First-principles data

Formula  Case  Functional  Remark  Mean energy Ed − Ev of the Sc-derived d level within the conduction band [eV]  Energy above the valence band edge of the bottom of the conduction-band Sc d level [eV]  Upper edge of the Sc d level in the conduction band relative to the VBM [eV]  Sc d-level filling in the conduction band [%]  Degree of localisation on Sc of the Sc d level in the conduction band [%]
InGaZnO4 in the R3m structure with 11.1% Sc occupancy of the In positions (dopant density 1.4×10²¹ cm⁻³)  crystal with separate Ga and Zn layers, neutral dopants in a periodic supercell, undoped r2SCAN lattice parameters, without SOC  LAK on r²SCAN geometries  not checked against measurements  5.16  4.85  5.62  0.0  65